r2SCAN gives YRhSbO (P4/nmm) an interband ε2 (0.5 eV) of 7.9, an interband ε2 (0.75 eV) of 7.9, an interband ε2 (1 eV) of 10, an interband ε2 (1.25 eV) of 8.2, an interband ε2 (1.5 eV) of 7.1 and an interband ε2 (2 eV) of 13.